First-principles data

With r²SCAN, we obtain for Li2CrTi9N12 (Cmmm) a volume of 9.3 Å³ per atom.
Calculations on Ir2AlGe2 (P3m1) with r2SCAN+rVV10 yield a volume of 15.6 Å³ per atom.
With r2SCAN+rVV10, we obtain for Li2HgSiSe4 (I-42m, no. 121) a volume of 23.6 Å³ per atom.
Calculations on CrHf2Ge2TaN8 (P2221, no. 17) with GGA-PBEsol yield a volume of 11.2 Å³ per atom.
With r2SCAN+rVV10, we obtain for BiCd2SbI4 (P2/m, no. 10) a volume of 36.4 Å³ per atom.
Calculations on LiSr4B3P6 (Im-3m) with r²SCAN yield a volume of 24.9 Å³ per atom.
With r²SCAN, we obtain for Cs4Mg2CdZn3Te8 (C2, no. 5) a volume of 36.8 Å³ per atom.
With r2SCAN+rVV10, we obtain for AlIrSe3 (R3m, no. 160) a volume of 22.1 Å³ per atom.
Calculations on La2Zn5Si3 (P4mm, no. 99) with GGA-PBEsol yield a volume of 18.1 Å³ per atom.
Calculations on bismuth nickel manganese oxide (Bi2NiMnO6) (P21/c, no. 14) with r2SCAN+U yield a volume of 11.6 Å³ per atom.
With r²SCAN, we obtain for MgNi3B2 (P6/mmm, no. 191) a volume of 10.1 Å³ per atom.
Calculations on TiV4B6 (Cmmm, no. 65) with r²SCAN yield a volume of 8.8 Å³ per atom.
Calculations on Cs2MgGeTe4 (C2, no. 5) with r2SCAN+rVV10 yield a volume of 40.8 Å³ per atom.
With rev-vdW-DF2, we obtain for ZrMoTeSeS2 (P-3m1, no. 164) a volume of 22.6 Å³ per atom.
Calculations on Mn5GeO12 (Cmmm, no. 65) with r²SCAN yield a volume of 9.2 Å³ per atom.
With r²SCAN, we obtain for LaZnSi (P-6m2, no. 187) a volume of 22.6 Å³ per atom.